Simulation summary

At the rev-vdW-DF2 level, an ordered monolayer of the alcohol C18H38O (R-OH → RO* + H*, R = octadecyl, H* on a surface anion) on adsorbate-free rutile-type TiO₂(110) (5.23 molecules per square nanometre, with 2 in the computational cell) (remark: sensitive to the slab's thickness; not every molecule is bonded to the surface; protons moved, so the layer isn't quite the equation's product) shows a number of gauche bonds in the tails of 0 per cell, a mean number of bonds to the surface of 0.5 per molecule and a bond length from the molecule's O to the surface's Ti of 1.85 Å.